Task: estimate the GGA-PBEsol result for TiCuAl (Imma).
Answer: average volume per atom 14.2 Å3/atom